Calculated properties

Cs2RbNp3O12 (space group R-3m) by r²SCAN => mean Bader charge (Cs) 0.92 e, mean Bader charge (Rb) 0.89 e, mean Bader charge (Np) 2.96 e, mean Bader charge (O) -0.97 e
Li2CeMnCl8 (space group P2/m, no. 10) by r²SCAN+U+rVV10 => mean Bader charge (Li) 0.91 e, mean Bader charge (Ce) 2.20 e, mean Bader charge (Mn) 1.45 e, mean Bader charge (Cl) -0.69 e
AsMgNa (space group P4/nmm) by r²SCAN => mean Bader charge (Na) 0.83 e, mean Bader charge (Mg) 1.58 e, mean Bader charge (As) -2.41 e
Ag<sub>4</sub>Al<sub>7</sub> (space group Cm) by r²SCAN => mean Bader charge (Ag) -0.84 e, mean Bader charge (Al) 0.48 e
Co<sub>2</sub>Cs<sub>2</sub>PtSe<sub>4</sub> (space group Fmmm) by r²SCAN+rVV10 => mean Bader charge (Cs) 0.78 e, mean Bader charge (Co) 0.53 e, mean Bader charge (Pt) -0.17 e, mean Bader charge (Se) -0.61 e
Fr<sub>5</sub>I<sub>6</sub>Na (space group C2/m) by r²SCAN+rVV10 => mean Bader charge (Fr) 0.81 e, mean Bader charge (Na) 0.89 e, mean Bader charge (I) -0.83 e
NaAgCoBr4 (space group I-4) by r²SCAN+U+rVV10 => mean Bader charge (Na) 0.88 e, mean Bader charge (Ag) 0.50 e, mean Bader charge (Co) 1.09 e, mean Bader charge (Br) -0.62 e
BaI2·2H2O (space group C2/c) by r²SCAN => mean Bader charge (Ba) 1.62 e, mean Bader charge (O) -1.26 e, mean Bader charge (H) 0.60 e, mean Bader charge (I) -0.74 e
BC<sub>2</sub>CsF<sub>8</sub> (space group P2<sub>1</sub>/m) by r²SCAN => mean Bader charge (Cs) 0.97 e, mean Bader charge (B) 2.30 e, mean Bader charge (C) 1.28 e, mean Bader charge (F) -0.73 e
Co<sub>9</sub>Cr<sub>2</sub>Ti (space group R3m) by r²SCAN => mean Bader charge (Ti) 1.38 e, mean Bader charge (Cr) 0.76 e, mean Bader charge (Co) -0.32 e
Ge<sub>7</sub>InZr<sub>4</sub> (space group I-4m2) by r²SCAN => mean Bader charge (Zr) 1.43 e, mean Bader charge (In) -0.05 e, mean Bader charge (Ge) -0.81 e
Ag<sub>4</sub>InSc (space group P6/mmm) by r²SCAN => mean Bader charge (Sc) 1.59 e, mean Bader charge (Ag) -0.40 e, mean Bader charge (In) 0.01 e
CoMnTi<sub>4</sub> (space group P4/mmm) by r²SCAN => mean Bader charge (Ti) 0.62 e, mean Bader charge (Mn) -0.86 e, mean Bader charge (Co) -1.49 e
Zr4BTe4 (space group C2/m) by r²SCAN => mean Bader charge (Zr) 1.60 e, mean Bader charge (B) -2.25 e, mean Bader charge (Te) -1.04 e
Ge<sub>4</sub>PdPt<sub>3</sub> (space group Pm) by r²SCAN => mean Bader charge (Pd) -0.28 e, mean Bader charge (Pt) -0.66 e, mean Bader charge (Ge) 0.57 e
FIr<sub>2</sub>La<sub>4</sub> (space group Fd-3m) by r²SCAN => mean Bader charge (La) 1.26 e, mean Bader charge (Ir) -2.04 e, mean Bader charge (F) -0.93 e
Ca<sub>4</sub>SrZn<sub>5</sub> (space group P4/mmm) by r²SCAN => mean Bader charge (Sr) 1.22 e, mean Bader charge (Ca) 1.29 e, mean Bader charge (Zn) -1.28 e
GePRu<sub>2</sub>Sr (space group I4mm) by r²SCAN => mean Bader charge (Sr) 1.40 e, mean Bader charge (Ru) -0.35 e, mean Bader charge (Ge) -0.16 e, mean Bader charge (P) -0.55 e
C2H7NaO4S2 (space group Pna21) by r²SCAN+rVV10 => mean Bader charge (Na) 0.90 e, mean Bader charge (H) 0.22 e, mean Bader charge (C) -0.10 e, mean Bader charge (O) -1.38 e, mean Bader charge (S) 1.66 e
FeRh<sub>8</sub> (space group I4/mmm) by r²SCAN => mean Bader charge (Fe) 0.74 e, mean Bader charge (Rh) -0.09 e
Ho6CoBi2 (space group P-62m) by r²SCAN+rVV10 => mean Bader charge (Ho) 1.07 e, mean Bader charge (Co) -2.59 e, mean Bader charge (Bi) -1.92 e
Ba2NiC2 (space group P-3m1) by r²SCAN => mean Bader charge (Ba) 1.06 e, mean Bader charge (Ni) -0.30 e, mean Bader charge (C) -0.91 e
AlPd<sub>5</sub>Pt<sub>6</sub> (space group Cmmm) by r²SCAN => mean Bader charge (Pd) 0.04 e, mean Bader charge (Pt) -0.39 e, mean Bader charge (Al) 2.17 e
cerium nickel borocarbide (space group I4/mmm) by r²SCAN => mean Bader charge (Ce) 1.68 e, mean Bader charge (Ni) -0.12 e, mean Bader charge (B) 0.46 e, mean Bader charge (C) -2.35 e
CrNbS<sub>5</sub> (space group P2<sub>1</sub>/m) by r²SCAN+rVV10 => mean Bader charge (Cr) 1.40 e, mean Bader charge (Nb) 1.89 e, mean Bader charge (S) -0.66 e
CaFe2Ge2 (space group C2/m) by r²SCAN => mean Bader charge (Ca) 1.38 e, mean Bader charge (Fe) 0.18 e, mean Bader charge (Ge) -0.87 e
RbKPuCl6 (space group Cc) by r²SCAN+U => mean Bader charge (Rb) 0.89 e, mean Bader charge (K) 0.90 e, mean Bader charge (Pu) 2.28 e, mean Bader charge (Cl) -0.68 e
NiCu3Al2 (space group Cmmm) by r²SCAN => mean Bader charge (Ni) -1.01 e, mean Bader charge (Cu) -0.72 e, mean Bader charge (Al) 1.59 e
CaLaZn2 (space group Fm-3m) by r²SCAN => mean Bader charge (Ca) 1.31 e, mean Bader charge (La) 1.15 e, mean Bader charge (Zn) -1.23 e
MnTeS (space group F-43m) by r²SCAN => mean Bader charge (Mn) 1.09 e, mean Bader charge (Te) -0.25 e, mean Bader charge (S) -0.84 e
Al<sub>4</sub>Pu (space group Imma) by r²SCAN => mean Bader charge (Pu) 0.72 e, mean Bader charge (Al) -0.18 e
Ag<sub>4</sub>Ca<sub>5</sub>Pt (space group P4/mmm) by r²SCAN => mean Bader charge (Ca) 1.34 e, mean Bader charge (Pt) -1.66 e, mean Bader charge (Ag) -1.26 e